Calculated properties

* gaseous Al(CH3)2(OH): ωB97X-D3(BJ) μ 1.36 D
* gaseous MoO(NH2)(OH)Br2: ωB97X-D3(BJ) μ 2.38 D